{"compound": "ZrVCu2Ge4", "space_group": "P4mm", "method": "PET-OMAD-S (machine-learned potential)", "modulus of rigidity (Hill average) [GPa]": 69.72, "aggregate Young's modulus Y (VRH) [GPa]": 177.0, "elastic modulus C11 [GPa]": 200.9, "elastic modulus C12 [GPa]": 110.5, "elastic modulus C13 [GPa]": 88.09, "elastic modulus C33 [GPa]": 181.4}
{"compound": "TiSi3O8", "space_group": "P2/m", "method": "DFT-PBEsol", "modulus of rigidity (Hill average) [GPa]": 178.1, "aggregate Young's modulus Y (VRH) [GPa]": 439.0, "Hill-averaged Poisson ratio": 0.233, "polycrystalline longitudinal sound velocity [km/s]": 10.97, "polycrystalline shear wave velocity [km/s]": 6.476}
{"compound": "YNbO4", "space_group": "P2/c", "method": "PET-OMAD-S (machine-learned potential)", "modulus of rigidity (Hill average) [GPa]": 66.93, "aggregate Young's modulus Y (VRH) [GPa]": 175.5, "maximum zone-centre vibrational frequency of the computational cell [1/cm]": 783.1, "Hill-averaged Poisson ratio": 0.311, "polycrystalline longitudinal sound velocity [km/s]": 6.574, "polycrystalline shear wave velocity [km/s]": 3.441}
{"compound": "K2Li2HfTe4", "space_group": "C222", "method": "PET-OMat-S+D3(BJ) (machine-learned potential)", "modulus of rigidity (Hill average) [GPa]": 8.30, "aggregate Young's modulus Y (VRH) [GPa]": 21.30, "Hill-averaged Poisson ratio": 0.283, "polycrystalline longitudinal sound velocity [km/s]": 2.473, "polycrystalline shear wave velocity [km/s]": 1.360, "Debye temperature Θ_D from the average sound velocity [K]": 142.0}
{"compound": "YNiHgSi2", "space_group": "I-4m2", "method": "MACE-MPA-0 (machine-learned potential)", "modulus of rigidity (Hill average) [GPa]": 39.35, "aggregate Young's modulus Y (VRH) [GPa]": 104.3, "elastic modulus C11 [GPa]": 154.1, "elastic modulus C12 [GPa]": 75.10, "elastic modulus C13 [GPa]": 68.81, "elastic modulus C33 [GPa]": 164.4}
{"compound": "Cs2Hg3Hf2S8", "space_group": "P-1", "method": "MACE-MPA-0 (machine-learned potential)", "modulus of rigidity (Hill average) [GPa]": 5.92, "aggregate Young's modulus Y (VRH) [GPa]": 14.86, "Hill-averaged Poisson ratio": 0.256, "polycrystalline longitudinal sound velocity [km/s]": 1.883, "polycrystalline shear wave velocity [km/s]": 1.078, "Debye temperature Θ_D from the average sound velocity [K]": 112.1}
{"compound": "Ru5RhAl6", "space_group": "P4/mmm", "method": "PET-OMat-S (machine-learned potential)", "modulus of rigidity (Hill average) [GPa]": 99.18, "aggregate Young's modulus Y (VRH) [GPa]": 254.2, "elastic modulus C11 [GPa]": 293.5, "elastic modulus C12 [GPa]": 142.7, "elastic modulus C13 [GPa]": 143.8, "elastic modulus C33 [GPa]": 295.9}
{"compound": "BaSr2Al3Sn3H3", "space_group": "R3", "method": "MACE-MPA-0 (machine-learned potential)", "modulus of rigidity (Hill average) [GPa]": 26.39, "aggregate Young's modulus Y (VRH) [GPa]": 65.42, "elastic modulus C11 [GPa]": 94.79, "elastic modulus C12 [GPa]": 33.78, "elastic modulus C13 [GPa]": 24.26, "elastic modulus C33 [GPa]": 47.67}
{"compound": "CuSeO3", "space_group": "P21/m", "method": "MACE-MPA-0 (machine-learned potential)", "modulus of rigidity (Hill average) [GPa]": 30.92, "aggregate Young's modulus Y (VRH) [GPa]": 81.88, "Hill-averaged Poisson ratio": 0.324, "polycrystalline longitudinal sound velocity [km/s]": 4.786, "polycrystalline shear wave velocity [km/s]": 2.442, "Debye temperature Θ_D from the average sound velocity [K]": 353.9}
{"compound": "Ba2ZnIn3", "space_group": "Cm", "method": "PET-MAD-S 1.6 (machine-learned potential)", "modulus of rigidity (Hill average) [GPa]": 23.14, "aggregate Young's modulus Y (VRH) [GPa]": 55.84, "Hill-averaged Poisson ratio": 0.206, "polycrystalline longitudinal sound velocity [km/s]": 3.175, "polycrystalline shear wave velocity [km/s]": 1.931, "Debye temperature Θ_D from the average sound velocity [K]": 203.2}
{"compound": "TiIr5P", "space_group": "P4/mmm", "method": "PET-OMat-S (machine-learned potential)", "modulus of rigidity (Hill average) [GPa]": 127.1, "aggregate Young's modulus Y (VRH) [GPa]": 328.9, "elastic modulus C11 [GPa]": 412.3, "elastic modulus C12 [GPa]": 194.1, "elastic modulus C13 [GPa]": 190.2, "elastic modulus C33 [GPa]": 420.6}
{"compound": "CaBiN", "space_group": "Pmmn", "method": "PET-OMAD-S (machine-learned potential)", "modulus of rigidity (Hill average) [GPa]": 25.71, "aggregate Young's modulus Y (VRH) [GPa]": 66.29, "Hill-averaged Poisson ratio": 0.289, "polycrystalline longitudinal sound velocity [km/s]": 3.532, "polycrystalline shear wave velocity [km/s]": 1.923, "Debye temperature Θ_D from the average sound velocity [K]": 231.7}